Calculated properties

Within HSE06 hybrid DFT, tetragonal HfFeIr₂Co₂Al₂ in P4̄m2 is found to have a magnetization M of 0.8 μB/atom. Within GGA-PBEsol, monoclinic CaScCuSe₃ in P2₁/m (remark: doubtful: the gap is so narrow that the bands may be inverted) is found to have an electron effective mass of 0.46 m_e. hexagonal Sr₂AgPdAu₈ in P6̄m2 (1 + 1 superlattice) was studied in GGA-PBEsol (remark: doubtful), where its density of electronic states g(E) within roughly 0.4 eV on either side of the Fermi level equals 0.297 states/eV per atom. tetragonal FeMoCoPt in P4/nmm (1 + 1 superlattice) was studied in PBEsol+DMFT, where its theoretical bandgap equals 0.0 eV. Within r2SCAN meta-GGA, orthorhombic AlGa in Amm2 (1 + 1 superlattice) is found to have a mean bond length at the Al site for 8-fold coordination of 2.771 Å. orthorhombic PdPbS in Pca2₁ was studied in rMS-RPBEl (remark: doubtful: it includes the strain energy of another functional's geometry), where its formation energy per atom equals -0.3 eV per atom. rhombohedral TaCoNiAl in R3̄m (2 + 2 superlattice) was studied in PET-OMat-S (machine-learned potential), where its bulk modulus B equals 195 GPa. A sheet of PbAt2 (two layers, parallel, At over Pb) was studied in HSE12, where its EA equals 3.7 eV.